Computed values

Q: What does r2SCAN give for Cu2AuAlSe4 [I-42m, No. 121]?
A: The energy of formation is -0.38 eV/atom.

Task: estimate the r2SCAN result for Ti3PtN [Imma, No. 74].
Answer: energy of formation -1.36 eV/atom